Compound; Symmetry; Case; Method; Remark; Result
CaScZnGa; F-43m; (110) surface, 9.7 Å film; r²SCAN; -; density of states within about 0.2 eV of the Fermi energy 0.613 states/eV per atom
Ag3 Zr4; I4/mmm, #139; (100) surface, 8.4 Å thin film; EAM (force field); -; surface formation energy 1.47 J m-2
Cu1 Ga4 Y5; P4/mmm, #123; (101) surface, 10.2 Å thin film; HSE06; -; work function φ 3.66 eV
Ca2Mg3Zn; P63/mmc; neutral Mg vacancy, 36-atom cell, from the pure elements; PET-MAD-S 1.6 (machine-learned potential); -; ΔEf 1.03 eV
Pt12 W1; Im-3, #204; neutral interstitial C atom, 26-site supercell, μ_W at the W-rich limit; OFR2; doubtful: it includes the strain energy of another functional's geometry; ΔEf 1.68 eV
Sn1 Ta8; I4/mmm, #139; (110) surface, 13.9 Å thin film; r²SCAN; -; density of states within about 0.2 eV of the Fermi energy 0.990 states/eV per atom
KNa2Ag3P2; R-3m; neutral Na interstitial, 32-atom cell, from the pure elements; r2SCAN+D3(BJ)+SOC; -; ΔEf 1.08 eV
LaScZn4; F-43m; Y substituting for Sc, 1 in 4; PBEsol; -; density of states within about 0.4 eV of the Fermi energy 0.685 states/eV per atom
Cu2 Ge1 S2 Se2 Zn1; Pmn21, #31; -; HSE06; doubtful: it includes the strain energy of another functional's geometry; formation energy per atom -0.53 eV per atom
Pd1 Ru1 V6; Pm-3, #200; -; LDA; -; density of states within about 0.4 eV of the Fermi energy 0.998 states/eV per atom
Nb2 Pd1 S6; C2/m, #12; Cl atom occupying a S lattice site (site 1 of 3), 5.56% Cl substitution; HSE06+D3(BJ); -; density of states within about 0.4 eV of the Fermi energy 0.115 states/eV per atom
C3 Nb2 Ta1; P4/nmm, #129; (100) surface, 9.4 Å thin film; optB88-vdW; -; work function φ 4.16 eV